RPBE//r2SCAN+rVV10 predicts that the etch step (*Ge)2(*GeH)Ge(OH) + H2O(g) + H2O(g) → (*Ge)(*GeH)Ge(OH)2 + *GeH + H2O(g) (H2O breaking the Ge-Ge back bond, with a second H2O as the proton's relay) on Ge(100)(2×1) with two H atoms per dimer (one on each Ge) (periodic slab with a lateral area of 1.28 nm²) (remark: not checked against measurements) has a total adsorption energy of the two co-adsorbed reactants (negative for exothermic adsorption) of -0.14 eV, a net energy change from isolated reactants to isolated products of 0.85 eV, a relative energy of the adsorbed product state (separated reactants = 0) of 0.84 eV and a desorption energy of the gas-phase product of 0.02 eV.
rev-vdW-DF2//r2SCAN+rVV10 predicts that the etch step (*O)3SiF + HF(g) + MeOH(g) → (*O)2SiF2 + *OH + CH3OH(g) (HF breaking the Si-O back bond, with MeOH as the proton's relay) on amorphous SiO2 with 4.1 OH per nm² (at the Si that starts bonded to F at 1.58, O at 1.60, O at 1.61 and O at 1.63 Å, whose 1.63 Å bond breaks, 1.45 nm² cell) (remark: not checked against measurements; one patch of a glass that a learned potential made; one site of one small amorphous model; the reference surface relaxed to a lower form; the surface is metastable, as it has a lower form) has a total adsorption energy of the two co-adsorbed reactants (negative for exothermic adsorption) of -1.32 eV, a net energy change from isolated reactants to isolated products of -1.29 eV, a relative energy of the adsorbed product state (separated reactants = 0) of -2.00 eV and a desorption energy of the gas-phase product of 0.71 eV.
rev-vdW-DF2//r2SCAN+rVV10 predicts that the etch step (*N)2ZrF2 + HF(g) + H2O(g) → (*N)ZrF3 + *NH + H2O(g) (HF breaking the Zr-N back bond, with H2O as the proton's relay; once the site has reacted with 1 HF; Zr in place of the reacting Si atom; the site also has a dative bond to *NH; the site also has a dative bond to *NH2) on β-Si3N4(0001) surface with 6.0 NH2 groups and 6.0 NH groups per nm² (periodic slab with a lateral area of 1.50 nm²) (remark: not checked against measurements; a proton is already shared or passed in the adsorbed state) has a total adsorption energy of the two co-adsorbed reactants (negative for exothermic adsorption) of -1.50 eV.